First-principles data

With hybrid DFT (HSE06), we obtain for BiCd(BF₄)F₆ in P2₁/c, no. 14 a calculated band gap of 4.68 eV.